DFT results

KO (110) surface [Cmce], 7.2 Å thick film by DFT (LDA) → valence band maximum below the vacuum level 2.44 eV
Ag2CdGeSe2Te2 [Fmm2], (110) surface, 15.3 Å film by HISS+SOC → computed minimum direct energy gap 1.758 eV
WNi8 [I4/mmm] by DFT (PBEsol) → bulk modulus B 247 GPa
Cu2HgSnSe2Te2 [Fmm2] by DFT (r2SCAN) → a 8.574 angstrom, b-axis lattice constant 8.604 angstrom, unit cell dimension c 11.90 angstrom
Ba2Pt [R-3m], (11-20) surface, 13.5 Å film by WC → workfunction 2.28 eV
ZrTa2 [Fd-3m], H_i^{0}, 24-atom supercell by hybrid DFT (HSE06) → near-Fermi-level density of states (DOS, window half-width ≈ 0.4 eV) 1.481 states/eV per atom
Zr6RuPt2Si6 [Immm] by DFT (PBEsol) → near-Fermi-level density of states (DOS, window half-width ≈ 0.4 eV) 0.584 states/eV per atom, excess enthalpy over a mechanical mixture of Immm Zr2RuSi2 and Immm Zr2PtSi2 3.407 meV/atom
Rh5Zn (101) surface [P4/mmm], 5.2 Å thick film by HSE12s → near-Fermi-level density of states (DOS, window half-width ≈ 0.2 eV) 0.785 states/eV per atom